Simulation summary

A surface Hf atom (bonded to 3 O and 3 F, and to O of the adsorbate; 2.7 Å below the adsorbate-free surface's top heavy atom) beside intact adsorbed acetic acid on am-HfO2 with a surface F concentration of 6.7 at./nm² (coverage 0.84 per nm²) was studied in r2SCAN ΔSCF on r2SCAN+rVV10 geometries (remark: its lab check passed, but had no case like this; one small patch, and a learned potential made the glass; the surface is metastable, as it has a lower form; its calibration, in a metal, may not carry over; at best metastable, as a reacted form is lower; a bond of the surface opens; less sure for a transition metal in a compound), where its binding energy Eb of the hafnium 4f7/2 level with respect to the vacuum level of the surface without adsorbates (calibrated to one measured line) equals 22.57 eV.

A Hf atom (bonded to 3 N and 5 C) of intact adsorbed HfCp(NMe2)3 on pristine Cu(100) (coverage 0.99 per nm²) was studied in PBEsol ΔSCF on r2SCAN+rVV10 geometries (remark: its lab check passed, but had no case like this; its calibration, in a metal, may not carry over; less sure for a transition metal in a compound), where its Hf 4f7/2 binding energy (referenced to the Fermi level, calibrated to one measured line) equals 16.07 eV.